When Cl_Cu at the unstable stacking fault along the 1/6[11-2] slip path on (111) in copper (Fm-3m, #225) is calculated with PBEsol on r2SCAN geometries (remark: not checked against measurements), the E$_{seg}$ at the site nearest the fault plane, negative for binding is -0.205 eV.
We ran PBEsol on r2SCAN geometries on Mn_Al at the unstable stacking fault along the 1/6[11-2] slip path on (111) in aluminium (Fm-3m, #225) (remark: not checked against measurements; this method finds another magnetic state) and found that its E$_{seg}$ at the site nearest the fault plane, negative for binding is 0.138 eV and its segregation energy at the lowest-energy site near the fault (negative = bound) is -0.012 eV.
When In on Si's site at the stacking fault on (001) in TiSi2 (Fddd) (with a shift of 1/4[110], axes b < a < c) is calculated with PBEsol on r2SCAN geometries (remark: not checked against measurements), the E$_{seg}$ at the site nearest the fault plane, negative for binding is -0.086 eV.
When Si-terminated MnP-type RhSi(011) with Br substituted for one Rh atom 0.5 Å below the surface (axes b < a < c, Br relaxes off the site) is calculated with r2SCAN+rVV10 on rescaled rev-vdW-DF2 geometries (remark: the same calculation in rev-vdW-DF2 missed its lab check on pure metals; metastable, as the impurity lies lower away from the site; reference state: a whole plane shifted sideways, so it may depend on the slab's size; reference state: metastable, as a structure with a displaced host atom lies lower), the seg. energy (ref. like site at depth 3.3 Å, negative favors this site) is -4.21 eV.
When Ge_C at the ISF on the (111) plane in carborundum (F-43m, #216) (charge 0) is calculated with PBEsol on rescaled r2SCAN geometries (VASP) (remark: not checked against measurements), the E$_{seg}$ at the site nearest the fault plane, negative for binding is -0.039 eV.
When In replacing Rh at the coherent twin interface with (111) twin plane in metallic rhodium (Fm-3m, #225) is calculated with RPBE on r2SCAN geometries (remark: not checked against measurements), the E$_{seg}$ at the site nearest the fault plane, negative for binding is -0.051 eV and the segregation energy at the lowest-energy site near the fault (negative = bound) is -0.042 eV.
When Ti_Ge at the ISF on the (111) plane in germanium (Fd-3m, #227) (charge 0) is calculated with PBEsol on rescaled r2SCAN geometries (VASP) (remark: not checked against measurements), the E$_{seg}$ at the site nearest the fault plane, negative for binding is -0.201 eV.
We ran HSE06 on r2SCAN geometries on P replacing N at the I$_1$ fault, (0001) plane, in gallium(III) nitride (P6$_3$mc, #186) (charge 0) (remark: not checked against measurements) and found that its E$_{seg}$ at the site nearest the fault plane, negative for binding is -0.071 eV.
When interstitial B atom at a coherent twin interface on the (111) plane of iridium (Fm-3m, #225) is calculated with r²SCAN (remark: not checked against measurements), the defect–fault interaction energy at the energetically preferred fault site, negative if attractive is 0.213 eV and the segregation energy at the lowest-energy site near the fault (negative = bound) is 0.053 eV.
We ran r2SCAN+rVV10 on rescaled rev-vdW-DF2 geometries on Ni/Si-terminated NiSi(111) with one Ni atom 0.5 Å below the surface replaced by O (axes b < a < c, O relaxes off the site) (remark: the same calculation in rev-vdW-DF2 missed its lab check on pure metals; reference state: a whole plane shifted sideways, so it may depend on the slab's size) and found that its seg. energy (ref. like site at depth 4.0 Å, negative favors this site) is -2.06 eV.
When Nb replacing Ru at the coherent twin interface with (111) twin plane in ruthenium metal (Fm-3m, #225) is calculated with PBEsol on r2SCAN geometries (remark: not checked against measurements), the E$_{seg}$ at the site nearest the fault plane, negative for binding is 0.058 eV and the segregation energy at the lowest-energy site near the fault (negative = bound) is -0.061 eV.
We ran r2SCAN+rVV10 on rescaled rev-vdW-DF2 geometries on Co/Si-terminated CoSi(100) with one Co atom 3.0 Å below the surface replaced by Ru (remark: the same calculation in rev-vdW-DF2 missed its lab check on pure metals; the slab may have a lower magnetic state) and found that its seg. energy (ref. like site at depth 4.3 Å, negative favors this site) is -0.12 eV.
We ran PBEsol on r2SCAN geometries on Mn_Cd at the ISF on the (111) plane in cadmium(II) telluride (F-43m, #216) (charge 0) (remark: not checked against measurements) and found that its E$_{seg}$ at the site nearest the fault plane, negative for binding is -0.001 eV.
When the Ti vacancy at the unstable stacking fault for 1/2[1-10](110) slip in titanium mononitride (Fm-3m, #225) is calculated with r²SCAN (remark: not checked against measurements), the E$_{seg}$ at the site nearest the fault plane, negative for binding is -0.140 eV.
We ran r²SCAN on V_W at the coherent (112) twin interface in wolfram (Im-3m, #229) (remark: not checked against measurements; the reference site may not be converged) and found that its E$_{seg}$ at the site nearest the fault plane, negative for binding is 0.242 eV and its segregation energy at the lowest-energy site near the fault (negative = bound) is -0.573 eV.
We ran r²SCAN on Ti_Rh at the (110) APB in rhodium aluminide (Pm-3m, #221) (with a shift of 1/2[1-11], after sliding sideways from the ideal structure) (remark: not checked against measurements; the guest's magnetic state differs between sites) and found that its E$_{seg}$ at the site nearest the fault plane, negative for binding is -0.784 eV.